Simulation summary

We ran r2SCAN on Si substituting for Ti at the asymmetric 82° grain boundary (-1 3 -2)/(-1 0 1) in C54 TiSi2 (lowest arrangement found, 9.93 antisite atoms per nm², with a the shortest axis and c the longest) (remark: not checked against measurements; a lower structure may exist) and found that its average segregation energy per antisite atom relative to a substitutional site in bulk TiSi₂ (negative if bound) is -1.99 eV. When Ti substituting for Si at the coincidence interface of C54 TiSi2(001) with Ru(0001) (one antisite atom per 0.79 nm², matched at 1:3 surface cells, rotated by 29.9°, Ru strained by 2% and 1.4%, with a the shortest axis and c the longest) is calculated with r2SCAN (remark: not checked against measurements; an idealized interface, with no sites tried inside the Ru), the energy change on moving the solute from a substitutional site in bulk TiSi₂ to the most stable segregation site is -0.76 eV. When P on an interfacial Si site (coherent interface, C54 TiSi₂(001) / O-terminated α-quartz SiO₂(0001)) (area per solute 0.59 nm², commensurate at 1:1 surface cells, twist angle of 0.1°, in-plane strains of -2.9% and -3.4% in SiO₂, lattice axes labelled a < b < c) is calculated with PBEsol (remark: not checked against measurements; an idealized interface, with no sites tried inside the SiO2), the energy change on moving the solute from a substitutional site in bulk TiSi₂ to the most stable segregation site is -0.31 eV. We ran PBEsol on Cl substituting for Si at the coincidence interface of C54 TiSi2(001) with Si-terminated 3C-SiC(111) (one solute atom per 0.59 nm², matched at 3:7 surface cells, rotated by 10.7°, SiC strained by 1.6% and 1%, with a the shortest axis and c the longest) (remark: not checked against measurements; an idealized interface, with no sites tried inside the SiC) and found that its energy change on moving the solute from a substitutional site in bulk TiSi₂ to the most stable segregation site is -1.05 eV.